First-principles data

compound; symmetry; case; theory; remark; result
Al2O3 on GaN(0001); -; "Ga atom (bonded to 1 O at 1.91 Å and 3 N at 1.95 to 1.97 Å; 5.2 Å from the defect's centre; 0.8 Å into the GaN from the interface at the Ga face (0001) of GaN) at a Ga vacancy (charge +3; 6.1 Å into the GaN from the interface at the Ga face (0001) of GaN) in a stack"; HSE06 ΔSCF; "atoms' shifts narrowly missed their lab check; one small model of the interface; the glass has partly ordered; atoms move off their sites"; core-level Ga 2p binding-energy shift (relative to the same atom without the defect) 0.94 eV
tetragonal (P4mm) BaTiO₃(001) sandwiched between VO₂-terminated SrVO₃(001) electrodes under short-circuit conditions; -; 17-cation-layer film, BaO termination, SrVO₃ (cubic perovskite) strained to the film lattice, abrupt monodomain model; PBEsol in Quantum ESPRESSO on r2SCAN+rVV10 geometries; "not checked against measurements; carriers spilled into the film in r2SCAN+rVV10, so barriers and fields reflect a pinned band edge, not the interface"; out-of-plane electric field in the film (negative if it opposes the polarization) -1.7 MV/cm
amorphous In-Zn oxide (In:Zn = 5:1); -; "O atom (bonded to 2 In and 2 Zn; 3.45 Å from the defect) at interstitial H (charge -1; as a hydroxyl; nearest metals Zn at 2.2 Å, In at 2.4 Å, In at 2.5 Å, In at 2.7 Å and In at 3.1 Å)"; LAK on r2SCAN geometries; "such values missed their lab check; a learned potential made the glass; the structure isn't a minimum in HSE06; it may ionize in a larger cell; metals trap two of the electrons, and in HSE06 such forms are almost never as stable as charge +1; includes a lasting rearrangement of the glass"; quadrupole coupling C_Q of ¹⁷O 2.30 MHz
bare C54-TiSi2(001); -; "N atom (bonded to 2 C and Ta; N-C 1.43 to 1.45 Å, N-Ta 2.04 Å; one of 4 alike) of intact adsorbed Ta(NMe2)5, coverage 0.64 per nm²"; r2SCAN on r2SCAN+rVV10 geometries; "the thin slab distorts; the surface is metastable, as it has a lower form; at best metastable, as a reacted form is lower"; "Bader charge of N (ground state) -1.28 e; range of the initial-state N 1s shifts over the like atoms (highest less lowest) 0.06 eV"
MgO; Fm-3m; Cr on Mg's site, charge +1, spin 3/2, about Oh symmetry, nucleus: Mg with 6 O at 2.08 to 2.12 Å, 2.99 Å from the atom with the most spin, mean of 12 alike; r2SCAN on HSE06 geometries; -; "quadrupole coupling eQVzz/h of ²⁵Mg -0.96 MHz; net spin on the atom (in its Voronoi cell) 0.001 electrons"
SnS₂ under SnSSe (S-Sn-Se from the bottom), AbC AcB-stacked bilayer; -; stacking notation starts at the bottom, capitals mark anions, common in-plane lattice imposed on the layers; optB86b-vdW; not checked against measurements; "valence band maximum relative to the vacuum above -5.995 eV; conduction band minimum relative to the vacuum above -5.282 eV"
V_O with NH added near the HfO₂/Si(001) interface; -; d = 0.3 Å from interface 1 (upper Si(001)/a-HfO₂ interface) into amorphous HfO₂; DFT-HSE06; "one site in one model; a lower structure may be missing; the passivant doesn't stay bonded at the defect; includes a wider rearrangement of the stack; its depth differs with its charge; not checked against measurements"; binding energy (positive if bound) relative to a free NH radical (charge +2 before and after) 8.09 eV
decomposition of SiH₂I₂* to SiH₂I* + I* over silicon-terminated CoSi₂(111) with preadsorbed chlorine (9.0 atoms/nm²); -; 1.12 nm² of surface per periodic cell; harmonic transition-state theory on optB88-vdW//rev-vdW-DF2; "the same calculation in rev-vdW-DF2 missed its lab check on clean surfaces' barriers; the surface itself rearranges; the layer rearranges into a higher form than its reference, and a lower one may exist; may include a further rebuilding of the surface; only an estimate, as no saddle converged"; log10 of the backward rate constant in s⁻¹ (300 °C, per site at unit coverages) 4.0
amorphous InGaZnO_x (In/Ga/Zn molar ratio 2/3/1); -; "O atom (bonded to 1 In, 1 Ga and 1 Zn; 3.42 Å from the defect) at interstitial H (charge -1; as H on metal; nearest metals Ga at 1.7 Å, Zn at 1.7 Å, Ga at 2.5 Å, In at 3.5 Å and In at 3.6 Å)"; DFT-r2SCAN; "such values missed their lab check; a learned potential made the glass; usually not the lowest form at this charge; includes a lasting rearrangement of the glass"; "quadrupole coupling C_Q of ¹⁷O 5.72 MHz; field-gradient asymmetry η 0.28"
C; Fd3̄m; Ni in an interstitial position, charge state +1, 1 unpaired electron, free-carrier scattering neglected, defect concentration 1 × 10²⁰ cm⁻³; r2SCAN + T-matrix and Boltzmann transport; "this method missed its lab check on dopants that give free carriers; leaves out scattering by the defect's spin or reorientation; may not be converged in the phonon mesh; rough, as its electronic state depends on the k-points; rough, as an atom is too loosely held to be harmonic"; lattice thermal conductivity at 300 K (with only the defect's force-constant change, as if it had no mass) 234 W/(m K)
α-cristobalite SiO2(101) with 4.9 single silanols per nm²; -; "reaction La-O-H* + SiCl4 → La-O-SiCl3* + HCl (next cycle's ligand exchange; following O-H* + LaCp3 → O-La(C5H5)2* + CpH and then O-La(C5H5)2* + H2O → O-La(C5H5)(OH)* + CpH and then O-La(C5H5)(OH)* + H2O → O-La(OH)2* + CpH; the grafted La is bonded to two O and two OH of the surface), 1.63 nm² cell"; r2SCAN+rVV10; the starting surface has a lower form; "zero-point correction to the activation barrier (from an intermediate) -0.10 eV; zero-point correction to the transition-state energy (relative to the separated reactants) 0.07 eV; zero-point correction to the adsorption energy before reaction 0.08 eV; zero-point correction to the reaction energy (from the separated reactants to the separated products) -0.07 eV"
AlN; -; Hf–Li defect pair (Hf_{Al}–Li_{Al}), lowest-energy configuration for each charge state; DD-r2SCAN; not checked against measurements; "relaxation volume (charge +1, Fermi level at the valence band top) 11.1 Å³; relaxation volume (charge +1, Fermi level at the conduction band bottom) 18.1 Å³; slope of the formation energy with tensile biaxial strain in the (001) plane (charge +1, Fermi level at the valence band top) -235 meV/%; slope of the formation energy with tensile strain under uniaxial stress along [100] (charge +1, Fermi level at the valence band top, minimum over orientations) -85 meV/%; slope of the formation energy with tensile strain under uniaxial stress along [100] (charge +1, Fermi level at the valence band top, maximum over orientations) -81 meV/%"